Relaxed structures from a DFT study of C on Al's site near the interface of amorphous Al2O3 on amorphous InGaZnO4

They can include metastable forms and reference structures, such as a clean host or a free molecule. Learned potentials proposed many of the starting structures, and made any amorphous part.

A periodic cell (Al51CGa20In20O158Zn20, net moment 1 μB), relaxed in r2SCAN:
270
Lattice="11 0 0 0 11 0 0 0 25.6374" pbc="T T T"
O 0.236 9.896 0.145
Ga 8.395 3.755 0.265
In 2.576 3.948 0.45
O 5.778 8.021 0.597
Zn 3.546 0.55 0.704
Zn 7.172 0.429 0.863
In 9.298 8.964 0.87
Ga 5.673 4.987 1.107
O 9.053 5.286 1.103
O 3.92 5.486 1.098
In 3.545 7.587 1.079
O 1.382 7.731 1.099
O 5.742 3.091 1.177
In 10.995 6.127 1.191
O 9.086 2.609 1.563
Zn -0.001 2.866 1.611
O 3.274 9.827 1.616
O 0.38 0.924 1.658
O 3.05 2.224 1.668
Zn 1.381 9.704 1.786
O 1 4.422 2.139
O 8.648 10.584 2.112
O 5.776 0.229 2.357
O 9.54 7.561 2.471
Ga 5.675 2.048 2.632
O 6.347 5.532 2.77
Ga 10.215 0.254 2.899
Zn 8.425 5.818 2.935
O 4.264 7.658 3.058
O 0.266 9.725 3.412
Ga 2.727 2.035 3.464
Zn 8.833 2.869 3.483
In 4.168 9.864 3.522
O 0.947 6.685 3.599
O 7.136 2.055 3.742
O 4.505 2.677 3.925
Ga 10.642 7.977 3.909
Zn 4.962 4.704 4.023
Ga 1.262 4.85 3.963
In 7.255 10.916 4.118
O 2.796 0.359 4.15
O 9.363 4.555 4.189
Zn 2.782 7.097 4.216
O 9.975 1.371 4.308
In 5.979 7.316 4.31
O 1.493 2.992 4.4
O 3.144 5.175 4.524
O 5.917 9.372 4.503
O 7.872 6.819 4.954
Zn 1.458 10.179 4.988
O 2.84 8.814 5.069
O 8.677 10.027 5.358
O 6.143 4.2 5.517
Ga 5.584 2.429 5.562
O 10.596 8.149 5.709
Zn 0.045 3.069 5.759
O 6.457 0.885 5.897
O 0.829 4.989 5.894
In 8.296 4.874 5.955
O 4.971 6.817 6.117
In 9.663 0.587 6.312
In 2.728 4.13 6.442
In 8.594 8.205 6.519
O 4.007 2.363 6.611
O 9.399 2.726 6.697
Zn 0.243 6.606 6.746
O 0.759 10.806 6.705
In 3.8 8.326 6.899
Zn 2.6 0.973 7.121
O 1.357 2.627 7.258
O 9.367 6.306 7.344
O 4.063 10.427 7.276
Zn 5.633 5.444 7.393
O 1.688 7.746 7.608
In 6.311 10.833 7.647
O 7.367 4.475 7.806
O 7.019 8.833 7.776
Ga 0.773 9.368 7.911
O 8.435 0.452 8.049
O 3.987 4.539 8.057
In 8.063 2.575 8.448
O 6.04 1.891 8.599
Ga 4.369 2.735 8.575
O 10.094 9.075 8.655
In 0.305 3.111 9.002
Zn 8.508 5.553 8.998
O 4.154 8.355 9.017
O 3.268 1.208 9.118
Ga 3.832 10.254 9.181
O 5.918 6.159 9.278
O 1.918 9.81 9.361
O 10.926 1.169 9.648
O 9.421 3.809 9.581
Zn 2.258 7.636 9.579
In 6.283 8.188 9.65
O 5.652 10.419 9.782
In 9.342 10.893 9.899
O 1.824 3.945 10.066
Zn 1.628 0.529 10.196
O 8.335 7.072 10.233
Ga 10.002 7.91 10.166
O 4.594 3.425 10.401
Ga 4.715 5.3 10.351
O 0.517 6.938 10.392
Zn 6.102 1.283 10.53
O 8.057 1.484 10.537
O 3.227 6.437 10.774
Ga 2.963 3.006 11.262
O 9.791 9.392 11.319
In 1.311 5.384 11.627
In 9.177 2.801 11.696
O 2.216 1.416 11.759
O 3.391 9.367 11.848
O 5.475 5.943 12.023
Zn 7.565 6.265 11.958
Ga 4.254 7.529 11.984
O 5.912 8.514 11.958
O 10.957 3.71 12.128
O 5.243 1.235 12.238
O 8.162 4.516 12.402
Zn 5.016 10.341 12.39
O 2.901 4.253 12.579
O 10.163 1.131 12.827
Ga 0.986 1.283 13.111
Ga 9.824 8.926 13.108
O 8.327 7.738 13.213
Ga 2.307 9.109 13.34
O 0.579 8.248 13.434
Zn 4.416 4.93 13.456
O 3.298 7.336 13.519
Ga 5.962 2.037 13.693
O 0.637 5.57 13.68
O 7.819 2.182 13.787
Ga 6.72 8.436 13.765
Al 0.011 3.967 13.883
O 1.546 10.748 13.942
O 5.914 3.84 14.028
Al 7.791 4.059 14.067
O 6.279 10.191 14.067
O 1.037 2.62 14.35
O 9.524 9.909 14.611
Al 0.688 6.957 14.673
In 9.328 1.04 14.809
O 9.507 3.843 14.846
O 7.508 5.572 15.054
O 3.153 9.227 15.109
O 5.779 7.611 15.231
Al 3.696 7.506 15.336
O 5.351 1.444 15.38
O 4.181 5.696 15.372
O 10.249 7.211 15.635
Al 1.99 10.428 15.674
Al 6.214 10.921 15.672
O 2.024 6.761 15.761
O 3.109 3.398 15.862
Al 5.878 5.681 15.853
Al 1.432 2.527 16.114
Al 2.526 5.051 16.131
Al 8.685 6.468 16.075
Al 9.873 8.953 16.082
O 7.856 0.278 16.238
O 2.279 0.998 16.313
O 10.568 1.86 16.435
Al 4.634 2.748 16.426
O 0.74 4.255 16.41
O 8.231 8.225 16.383
O 0.514 9.644 16.386
Al 9.882 3.561 16.687
O 5.787 4.084 16.794
O 5.576 9.751 16.816
Al 6.555 8.213 16.949
O 8.109 2.769 17.24
O 8.951 5.112 17.217
O 4.015 7.67 17.31
O 6.68 6.387 17.386
Al 7.32 4.274 17.648
O 2.773 10.153 17.703
Al 7.945 1.119 17.79
O 4.337 1.905 17.936
O 2.645 5.215 17.898
Al 4.241 9.311 17.872
O 1.573 2.52 18.119
Al 1.025 9.555 18.096
Al 2.671 1.031 18.159
Al 2.805 6.878 18.365
O 10.316 3.458 18.541
Al 1.17 4.304 18.496
O 1.426 7.927 18.584
O 10.222 9.054 18.554
O 6.536 0.516 18.684
Al 10.929 1.766 18.72
O 6.789 8.49 18.738
O 9.367 0.771 18.772
O 0.91 0.163 18.865
O 0.137 5.724 18.856
Al 9.495 5.013 19.228
Al 7.242 6.768 19.159
Al 10.735 7.402 19.277
O 7.488 4.716 19.354
O 8.976 6.806 19.355
Al 5.15 1.491 19.479
O 4.607 9.332 19.661
Al 9.518 10.252 19.667
Al 6.437 9.95 19.823
O 3.392 0.855 19.905
O 3.514 6.75 19.983
O 1.897 4.242 20.304
O 6.003 6.385 20.387
O 0.479 1.86 20.501
O 6.008 2.792 20.462
O 8.043 10.128 20.55
Al 1.023 0.144 20.744
Al 6.19 4.62 20.817
Al 4.897 7.754 20.776
O 5.621 0.335 20.91
O 2.137 9.712 20.872
O 9.795 4.687 20.959
Al 2.988 5.441 21.039
O 0.167 7.42 21.001
Al 3.812 10.446 20.972
O 10.499 10.306 21.084
Al 1.363 2.99 21.441
O 6.229 8.777 21.526
O 4.416 4.547 21.65
Al 6.661 1.647 21.766
Al 0.132 5.725 21.807
Al 1.724 8.12 21.78
O 3.699 8.21 22.069
O 8.278 2.354 22.216
O 1.898 6.252 22.166
Al 7.654 9.559 22.191
Al 8.873 4.216 22.403
O 7.167 4.824 22.371
O 2.743 2.393 22.466
O 1.046 0.388 22.562
O 0.54 3.962 22.623
O 3.924 10.877 22.797
Al 4.18 3.313 22.897
Al 10.65 10.177 22.872
O 7.116 0.113 23.019
O 9.14 9.043 23.01
O 5.594 2.218 23.126
O 9.89 5.858 23.117
Al 2.51 0.81 23.314
O 0.82 8.797 23.258
Al 5.444 0.021 23.706
Al 9.278 7.378 23.737
Al 4.205 7.865 23.694
Al 8.682 1.667 23.815
Al 6.614 5.816 23.798
O 5.001 6.374 23.806
O 10 0.523 24.149
O 7.642 7.13 24.136
O 9.331 3.515 24.175
Al 0.116 3.974 24.295
O 5.479 9.202 24.358
O 4.101 3.432 24.664
O 2.887 8.142 24.786
O 2.166 0.547 24.978
Al 5.706 2.559 25.035
Al 1.059 8.39 24.992
O 7.51 1.946 25.161
O 6.727 4.594 25.185
O 1.029 5.171 25.197
O 10.278 7.616 25.202
O 5.205 0.792 25.28
O 0.596 2.597 25.307
Al 0.433 0.748 25.434
C 6.206 8.864 25.433
O 7.302 9.542 25.615

A periodic cell (Al51CGa20In20O158Zn20, charge +1), relaxed in r2SCAN:
270
Lattice="11 0 0 0 11 0 0 0 25.6374" pbc="T T T"
Ga 8.355 3.84 0.144
O 7.414 9.412 0.106
O 0.237 9.978 0.218
In 2.575 3.95 0.46
Zn 3.497 0.565 0.646
O 5.942 7.848 0.777
O 5.821 3.167 1.046
Ga 5.716 5.096 1.04
In 3.651 7.627 0.951
In 9.325 9.042 0.975
Zn 7.634 0.89 1.124
O 3.943 5.505 1.092
O 9.258 5.135 1.215
O 1.416 7.83 1.174
In 0.098 6.185 1.289
O 8.813 2.561 1.528
O 3.323 9.83 1.519
O 3.142 2.245 1.642
Zn 10.785 3.016 1.564
O 0.328 1.085 1.702
Zn 1.425 9.736 1.809
O 0.99 4.394 2.206
O 5.908 0.326 2.288
O 8.743 10.67 2.273
Ga 5.63 2.13 2.527
O 9.535 7.589 2.527
O 6.375 5.553 2.766
Zn 8.449 5.825 2.916
Ga 10.331 0.336 3.025
O 4.272 7.687 3.007
Ga 2.75 2.053 3.419
In 4.224 9.876 3.423
Zn 8.76 2.91 3.487
O 0.321 9.77 3.458
O 0.92 6.695 3.603
O 7.047 2.153 3.773
O 4.507 2.729 3.878
Ga 10.647 8.022 3.943
O 2.825 0.345 4.03
Zn 4.955 4.746 3.98
Ga 1.28 4.856 3.991
Zn 2.776 7.136 4.12
In 7.274 10.969 4.117
O 9.324 4.547 4.242
In 5.989 7.345 4.255
O 9.986 1.48 4.409
O 1.593 2.992 4.443
O 5.949 9.41 4.435
O 3.147 5.224 4.514
O 7.877 6.894 4.952
O 2.89 8.82 5.037
Zn 1.557 10.206 5.009
O 8.712 10.062 5.362
Ga 5.66 2.455 5.476
O 6.128 4.261 5.498
Zn 0.062 2.995 5.701
O 10.6 8.146 5.739
O 6.546 0.927 5.919
O 0.815 4.952 5.892
In 8.234 4.994 5.945
O 5.021 6.842 6.087
In 9.696 0.553 6.409
In 2.751 4.064 6.373
In 8.608 8.247 6.547
O 4.092 2.338 6.567
Zn 0.237 6.574 6.737
O 0.77 10.771 6.692
In 3.807 8.305 6.871
O 9.64 2.625 6.968
Zn 2.664 0.97 7.126
O 1.436 2.569 7.21
O 4.066 10.412 7.257
Zn 5.606 5.429 7.368
O 9.348 6.318 7.354
O 1.695 7.722 7.582
In 6.298 10.832 7.637
O 7.378 4.438 7.772
O 6.995 8.822 7.755
Ga 0.777 9.338 7.896
O 3.967 4.524 8.001
O 8.4 0.404 8.089
In 8.051 2.552 8.482
Ga 4.381 2.734 8.542
O 6.041 1.877 8.619
O 10.083 9.054 8.61
In 0.229 3.056 8.863
Zn 8.486 5.522 9.006
O 4.148 8.331 8.985
O 3.294 1.184 9.115
Ga 3.829 10.227 9.171
O 5.904 6.124 9.259
O 1.918 9.788 9.343
O 10.933 1.112 9.555
O 9.392 3.803 9.615
Zn 2.246 7.607 9.556
In 6.263 8.161 9.631
O 5.655 10.383 9.755
In 9.338 10.897 9.929
O 1.718 3.9 10.015
Ga 9.978 7.892 10.124
Zn 1.627 0.52 10.174
O 8.303 7.072 10.208
O 4.544 3.429 10.361
Ga 4.697 5.294 10.364
O 0.487 6.917 10.352
Zn 6.09 1.242 10.523
O 8.049 1.473 10.552
O 3.205 6.433 10.762
Ga 2.902 3.002 11.199
O 9.776 9.37 11.282
In 1.25 5.346 11.592
O 2.183 1.411 11.743
In 9.147 2.812 11.717
O 3.374 9.368 11.842
O 5.892 8.501 11.945
O 5.448 5.935 12.021
Zn 7.536 6.278 11.962
Ga 4.227 7.521 11.985
O 5.229 1.217 12.214
O 10.924 3.703 12.16
O 8.138 4.537 12.408
Zn 4.993 10.329 12.409
O 2.877 4.25 12.52
O 10.145 1.118 12.811
Ga 0.967 1.281 13.112
Ga 9.812 8.926 13.076
O 8.308 7.752 13.192
Ga 2.291 9.124 13.342
O 0.565 8.25 13.408
Zn 4.367 4.915 13.465
O 3.282 7.344 13.526
Ga 5.952 2.034 13.658
O 0.645 5.559 13.674
O 7.808 2.195 13.755
Ga 6.702 8.438 13.764
Al 10.986 3.973 13.912
O 5.881 3.832 14.019
O 1.52 10.75 13.958
Al 7.755 4.074 14.071
O 6.261 10.192 14.063
O 0.983 2.602 14.373
Al 0.688 6.956 14.647
O 9.504 9.93 14.564
In 9.315 1.068 14.808
O 9.471 3.827 14.866
O 7.484 5.596 15.047
O 3.129 9.235 15.108
O 5.779 7.631 15.245
O 5.345 1.453 15.342
Al 3.683 7.522 15.344
O 4.171 5.713 15.38
O 10.225 7.215 15.571
Al 1.969 10.428 15.703
Al 6.2 10.932 15.668
O 3.092 3.418 15.842
O 2.005 6.773 15.767
Al 5.87 5.734 15.879
Al 9.863 8.954 16
Al 1.416 2.545 16.128
Al 2.507 5.064 16.139
Al 8.674 6.479 16.069
O 7.845 0.303 16.232
O 2.248 1.013 16.308
Al 4.646 2.783 16.37
O 0.706 4.268 16.41
O 8.249 8.247 16.408
O 0.464 9.65 16.417
O 10.538 1.869 16.509
Al 9.849 3.583 16.72
O 5.792 4.12 16.792
O 5.573 9.768 16.827
Al 6.572 8.249 16.988
O 8.932 5.137 17.214
O 8.089 2.769 17.3
O 4.013 7.686 17.309
O 6.691 6.427 17.413
Al 7.324 4.3 17.66
O 2.757 10.159 17.68
Al 7.95 1.097 17.815
O 4.367 1.9 17.855
O 2.604 5.216 17.912
Al 4.234 9.331 17.89
Al 2.67 1.056 18.134
O 1.569 2.555 18.116
Al 0.995 9.568 18.129
Al 2.808 6.885 18.351
Al 1.108 4.316 18.494
O 10.286 3.479 18.581
O 1.452 7.945 18.608
O 6.565 0.463 18.726
Al 10.896 1.762 18.679
O 10.274 9.041 18.721
O 9.342 0.721 18.837
O 6.806 8.519 18.776
O 0.93 0.206 18.851
O 0.089 5.737 18.867
Al 7.272 6.816 19.215
Al 5.188 1.5 19.388
O 7.513 4.769 19.365
Al 9.482 5.031 19.353
Al 10.801 7.396 19.371
O 9.005 6.835 19.533
O 4.578 9.352 19.685
O 3.453 0.929 19.847
Al 9.462 10.207 19.776
O 3.528 6.698 19.95
Al 6.441 9.918 19.941
O 6.069 2.806 20.327
O 1.732 4.305 20.36
O 6.016 6.436 20.434
O 0.438 1.906 20.472
Al 0.993 0.229 20.727
O 8.04 9.925 20.719
Al 6.195 4.637 20.755
Al 4.811 7.754 20.832
O 5.628 0.377 20.936
Al 3.031 5.346 20.935
O 2.179 9.878 20.854
Al 3.866 10.573 20.954
O 9.767 4.684 21.113
O 0.527 7.258 21.061
O 10.548 10.299 21.116
Al 1.336 2.953 21.491
O 4.459 4.462 21.465
O 6.044 8.832 21.602
Al 6.535 1.737 21.698
Al 1.727 8.422 21.767
Al 0.315 5.588 21.904
O 3.491 8.058 22.077
O 8.221 2.132 22.239
O 7.164 4.716 22.311
O 2.796 2.409 22.414
Al 8.77 3.905 22.371
Al 7.611 9.186 22.37
O 2.264 5.836 22.469
O 1.036 0.515 22.554
O 0.532 3.878 22.695
O 3.91 10.843 22.797
Al 4.176 3.412 22.872
Al 10.67 10.279 22.912
O 5.619 2.38 23.07
O 9.273 9.107 23.061
O 7.084 10.868 23.209
Al 2.534 0.859 23.315
O 10.395 6.056 23.326
O 0.872 8.931 23.302
Al 3.425 6.872 23.4
O 7.678 7.304 23.455
Al 6.648 5.886 23.619
O 4.958 6.162 23.643
Al 8.334 1.123 23.734
Al 9.432 7.44 23.702
Al 5.374 10.69 23.814
O 9.239 3.847 24.125
O 9.932 0.506 24.18
Al 0.01 4.227 24.309
O 4.071 3.455 24.645
O 2.715 7.764 24.719
O 5.458 9.138 24.703
O 2.075 0.696 24.972
Al 5.609 2.444 24.951
Al 1.008 8.398 25.039
O 5.039 0.785 25.147
O 7.451 1.94 25.059
O 6.892 4.984 25.222
O 0.376 2.732 25.332
O 1.109 5.226 25.292
O 10.23 7.676 25.301
Al 0.355 0.878 25.457
C 6.285 8.783 25.629

A periodic cell (Al51CGa20In20O158Zn20, charge +1), relaxed in r2SCAN:
270
Lattice="11 0 0 0 11 0 0 0 25.6374" pbc="T T T"
O 7.621 8.833 0.232
O 0.31 9.897 0.183
Ga 8.444 3.706 0.251
In 2.634 3.993 0.489
O 6.215 7.147 0.584
Zn 3.588 0.565 0.668
Zn 7.149 0.424 0.898
Ga 5.767 5.124 1.103
O 9.017 5.293 1.113
O 3.967 5.508 1.147
In 3.566 7.594 1.051
O 1.404 7.735 1.136
In 9.552 8.999 1.063
O 5.796 3.16 1.202
In 0.006 6.102 1.18
O 9.148 2.627 1.611
Zn 0.065 2.856 1.623
O 3.349 9.825 1.588
O 0.419 0.907 1.7
O 3.078 2.231 1.658
Zn 1.469 9.751 1.827
O 1.014 4.443 2.163
O 8.684 10.623 2.166
O 5.824 0.249 2.378
Ga 5.734 2.085 2.628
O 9.642 7.499 2.553
O 6.401 5.514 2.856
Ga 10.26 0.303 2.975
Zn 8.47 5.782 2.968
O 4.361 7.682 3.008
Ga 2.789 2.02 3.449
O 0.29 9.723 3.424
Zn 8.85 2.882 3.502
In 4.252 9.866 3.494
O 1.065 6.696 3.665
O 7.171 2.054 3.779
O 4.555 2.654 3.938
Zn 5.016 4.678 4.033
Ga 1.335 4.856 3.977
Ga 10.746 7.95 3.971
O 2.839 0.33 4.101
Zn 2.911 7.085 4.207
In 7.322 10.925 4.167
O 9.382 4.536 4.269
In 6.049 7.315 4.308
O 10.018 1.404 4.404
O 1.555 2.983 4.368
O 3.207 5.154 4.531
O 5.993 9.373 4.49
O 7.928 6.854 5.009
Zn 1.539 10.159 4.987
O 2.929 8.808 5.054
O 8.75 10.038 5.413
O 6.181 4.188 5.548
Ga 5.64 2.411 5.575
Zn 0.079 3 5.689
O 10.652 8.126 5.76
O 6.528 0.881 5.939
O 0.86 4.94 5.894
In 8.302 4.939 5.992
O 5.011 6.803 6.095
In 9.734 0.551 6.435
In 2.763 4.07 6.418
O 4.067 2.324 6.61
In 8.666 8.225 6.6
O 0.805 10.752 6.69
Zn 0.287 6.552 6.763
O 9.611 2.65 6.918
In 3.842 8.299 6.906
Zn 2.658 0.933 7.127
O 1.429 2.557 7.196
O 4.094 10.394 7.282
Zn 5.64 5.414 7.399
O 9.41 6.287 7.386
O 1.736 7.704 7.592
In 6.327 10.811 7.676
O 7.407 4.449 7.817
O 7.02 8.798 7.778
Ga 0.793 9.314 7.892
O 3.99 4.513 8.032
O 8.423 0.411 8.11
In 8.066 2.554 8.506
O 6.049 1.882 8.626
Ga 4.378 2.715 8.581
O 10.092 9.033 8.588
In 0.252 3.055 8.864
Zn 8.534 5.518 9.042
O 4.175 8.325 9.018
O 3.296 1.164 9.111
Ga 3.847 10.215 9.2
O 5.906 6.12 9.275
O 1.926 9.766 9.341
O 10.947 1.089 9.486
O 9.434 3.798 9.627
Zn 2.249 7.599 9.573
In 6.287 8.151 9.659
O 5.678 10.391 9.777
O 1.717 3.905 10.026
In 9.343 10.929 9.977
Zn 1.63 0.506 10.145
Ga 9.983 7.899 10.123
O 8.311 7.073 10.217
O 0.481 6.909 10.346
O 4.535 3.42 10.389
Ga 4.691 5.289 10.365
Zn 6.099 1.258 10.547
O 8.053 1.513 10.557
O 3.2 6.419 10.767
Ga 2.888 3.008 11.227
O 9.77 9.373 11.279
In 1.208 5.335 11.61
O 2.174 1.4 11.707
In 9.171 2.834 11.749
O 3.381 9.373 11.814
O 5.896 8.5 11.945
O 5.441 5.938 12.024
Zn 7.535 6.291 11.977
Ga 4.226 7.521 11.974
O 5.213 1.226 12.226
O 10.95 3.676 12.247
O 8.12 4.542 12.387
Zn 4.987 10.334 12.411
O 2.849 4.251 12.548
O 10.115 1.056 12.742
Ga 0.932 1.262 13.047
Ga 9.805 8.954 13.088
O 8.306 7.768 13.196
Ga 2.291 9.123 13.319
O 0.55 8.277 13.4
Zn 4.362 4.912 13.452
O 3.268 7.367 13.507
O 0.59 5.613 13.641
Ga 5.934 2.041 13.674
O 7.793 2.185 13.729
Ga 6.698 8.449 13.765
O 1.53 10.752 13.911
O 5.881 3.843 14.013
Al 0.06 3.994 14.046
Al 7.754 4.073 14.052
O 6.249 10.202 14.06
O 0.995 2.519 14.336
Al 0.657 6.99 14.643
O 9.496 9.945 14.583
In 9.313 1.078 14.782
O 9.439 3.798 14.838
O 7.48 5.596 15.033
O 3.129 9.249 15.101
O 5.752 7.627 15.222
O 4.144 5.714 15.35
Al 3.66 7.525 15.328
O 5.329 1.463 15.365
O 10.217 7.245 15.606
O 1.988 6.789 15.738
Al 1.958 10.448 15.651
Al 6.19 10.942 15.667
O 3.083 3.414 15.833
Al 5.846 5.711 15.835
Al 9.843 8.986 16.048
Al 1.418 2.527 16.085
O 0.673 4.271 16.1
Al 2.461 5.062 16.086
Al 8.655 6.499 16.057
O 7.834 0.319 16.22
O 2.261 1.006 16.314
Al 4.612 2.775 16.406
O 8.204 8.261 16.359
O 0.476 9.68 16.378
O 10.541 1.873 16.469
Al 9.837 3.578 16.67
O 5.764 4.116 16.776
O 5.544 9.769 16.805
Al 6.534 8.242 16.938
O 8.939 5.146 17.198
O 8.088 2.806 17.252
O 3.977 7.681 17.301
O 6.668 6.414 17.369
Al 7.296 4.319 17.632
O 2.743 10.173 17.712
Al 7.921 1.149 17.781
O 4.317 1.939 17.92
O 2.535 5.224 17.858
Al 4.207 9.326 17.864
O 1.552 2.581 18.075
Al 0.992 9.593 18.09
Al 2.654 1.06 18.151
Al 2.747 6.888 18.336
O 10.33 3.513 18.511
Al 1.172 4.312 18.64
O 1.384 7.956 18.562
O 10.2 9.104 18.582
O 6.509 0.539 18.669
Al 10.902 1.792 18.669
O 6.776 8.524 18.722
O 9.337 0.811 18.779
O 0.891 0.209 18.861
O 0.133 5.747 18.923
Al 7.223 6.804 19.148
Al 9.469 5.046 19.231
O 7.473 4.754 19.341
O 8.959 6.837 19.342
Al 10.711 7.447 19.283
Al 5.134 1.524 19.463
O 4.579 9.37 19.653
Al 9.487 10.299 19.683
Al 6.414 9.978 19.81
O 3.384 0.899 19.897
O 3.464 6.759 19.954
O 1.911 4.242 20.341
O 5.977 2.841 20.444
O 5.963 6.415 20.354
O 0.464 1.912 20.482
O 8.012 10.181 20.568
Al 0.993 0.196 20.747
Al 4.847 7.78 20.748
Al 6.164 4.661 20.791
O 5.622 0.38 20.918
O 2.11 9.77 20.895
O 9.761 4.694 20.963
O 0.131 7.495 21.008
Al 3.795 10.498 20.979
Al 2.962 5.486 21.066
O 10.464 10.358 21.109
Al 1.317 3.022 21.48
O 6.209 8.786 21.473
O 4.397 4.597 21.658
Al 6.579 1.725 21.78
Al 0.052 5.796 21.802
Al 1.714 8.153 21.783
O 3.651 8.209 22.048
O 1.828 6.273 22.161
Al 7.574 9.604 22.186
O 8.25 2.337 22.259
O 7.194 4.875 22.336
Al 8.878 4.167 22.424
O 2.701 2.469 22.515
O 1.018 0.448 22.581
O 0.456 4.006 22.634
O 3.924 10.98 22.781
Al 4.155 3.381 22.925
Al 10.639 10.207 22.877
O 9.035 9.042 23.033
O 7.11 0.15 23.108
O 5.641 2.424 23.141
O 9.761 5.99 23.061
Al 2.503 0.861 23.319
O 0.772 8.814 23.282
O 5.03 6.396 23.713
Al 4.294 7.959 23.674
Al 8.494 1.395 23.763
Al 6.544 5.677 23.772
Al 9.356 7.48 23.785
Al 5.386 10.79 23.825
O 9.953 0.445 24.169
O 9.332 3.644 24.201
O 5.437 9.141 24.242
Al 0.116 3.92 24.32
O 7.628 7.074 24.475
O 4.084 3.457 24.699
O 2.893 8.061 24.765
O 2.173 0.543 24.983
Al 5.734 2.615 25.031
Al 1.108 8.376 25.003
O 6.728 4.513 25.132
O 7.558 1.906 25.214
O 1.036 5.124 25.215
O 10.336 7.613 25.243
O 5.257 0.821 25.283
O 0.556 2.546 25.319
Al 0.439 0.733 25.443
C 7.107 7.711 25.546
